NiTeO4 in Imma
functional: PBEsol
remark: not the ground state
volume: 12.9 Å³ per atom

PdIn2 in Fm-3m, (111) surface, 18.3 Å film
functional: HISS
work function: 4.07 eV

Ag3Cu2 in R-3m
functional: LDA
density of states within about 0.4 eV of the Fermi level: 0.289 states/eV per atom

Y3Se2 in R-3c
functional: r2SCAN
density of states within about 0.2 eV of the Fermi level: 0.760 states/eV per atom

Sr4Ir2CdIn3 in Cm
functional: optB88-vdW
density of states within about 0.4 eV of the Fermi level: 0.647 states/eV per atom

Cr3Si-type Nb3Pt, strontium atom occupying a niobium lattice site, on 1 of 24 sublattice sites
functional: r2SCAN+D3(BJ)-ATM
substitution energy: 3.19 eV

Ag8In in I4/mmm, (1 0 0) face, 17.3 Å thin film
functional: HSEsol
remark: doubtful
density of states within about 0.2 eV of the Fermi level: 0.226 states/eV per atom

In5N2P2Sb in I-4m2
functional: PBEsol
remark: doubtful
density of states within about 0.2 eV of the Fermi level: 0.152 states/eV per atom

MoReS4 in Pm
functional: r2SCAN+D3(BJ)
remark: doubtful: the gap is so narrow that the bands may be inverted
mean electron effective mass: 1.34 electron masses

Hf2NiAsP in P63/mmc, (10-10) face, 9.8 Å thin film
functional: MACE-MPA-0 (machine-learned potential)
surface energy: 1.77 J/m²

PtAuAg2 in Pmm2
functional: r2SCAN+D3(BJ)-ATM+SOC
density of states within about 0.2 eV of the Fermi level: 0.348 states/eV per atom
mean Fermi velocity: 7.737 10⁵ m/s

monoclinic AlNbO4
functional: HSE06+BSE
binding energy of the lowest direct exciton: 1.105 eV
energy of the lowest bright exciton: 4.551 eV
refractive index at 589 nm with excitons: 2.074

Ti4InBiN2 in P-6m2, neutral antisite bismuth on the titanium sublattice (site 2 of 2), simulation box of 32 atoms
functional: HISS
density of states within about 0.4 eV of the Fermi level: 0.457 states/eV per atom

NaSrRhF6 in P312
functional: SevenNet-l3i5 (machine-learned potential)
elastic constant C44: 31.52 GPa
Poisson's ratio (Hill average): 0.324

CsLiCd3O4 in Cm, (0 1 0) face, 5.6 Å thin film
functional: TM
electron affinity: 3.47 eV

Ni3Sb in I4/mmm
functional: LDA
remark: doubtful: it includes the strain energy of another functional's geometry
formation energy: -0.12 eV per atom
measured: Ni3Sb (δ, Pmmn): formation enthalpy = -75.3 kJ/mol

Ni2BiSbAs2 in P21
functional: PET-OMat-S (machine-learned potential)
formation energy: -0.13 eV per atom

Mg2Pb5S5Se2 in Cm, neutral sulfur monovacancy (site 3 of 5), simulation box of 42 atoms
functional: LDA
calculated widest gap near the Fermi level: 0.222 eV
calculated gap between filled and empty levels: 0.222 eV

MgCd2CuO4 in Cmmm
functional: PBEsol
net magnetic moment: 0.12 μB per atom

HfZr2Cu in P4/mmm
functional: MACE-MPA-0 (machine-learned potential)
elastic constant C44: 61.99 GPa
Poisson's ratio (Hill average): 0.332
longitudinal speed of sound in a polycrystal: 4.307 km/s
transverse speed of sound in a polycrystal: 2.160 km/s
elastic Debye temperature: 265.1 K

HgAsP in R3m
functional: r2SCAN
remark: without LO-TO splitting
highest zone-center phonon frequency: 427 cm⁻¹

Nb4AgSnC2 in P-6m2, (11-20) face, 6.3 Å thin film
functional: HSE06
remark: doubtful: it includes the strain energy of another functional's geometry
surface energy: 2.20 J/m²

hexagonal close-packed Ni, substitutional iridium dopant, Ir doping level: 2.78%
functional: PBEsol
density of states within about 0.4 eV of the Fermi level: 1.612 states/eV per atom
spin polarisation near the Fermi level: -66.30 %
net spin moment of the cell: 23.54 μB
largest spin moment on one atom: 0.700 μB

Sr2HgO2Br2 in C2/m, neutral strontium monovacancy, simulation box of 28 atoms
functional: DD-RSH-CAM
remark: doubtful
calculated widest gap near the Fermi level: 3.726 eV